Simulation summary

cubic BaZrO3 (Pm-3m) was studied in AMSET (on r2SCAN's bands), where its electron mobility in the photodiode equals 47.7 cm2/V·s and its hole drift mobility in the photodiode equals 6.9 cm2/V·s.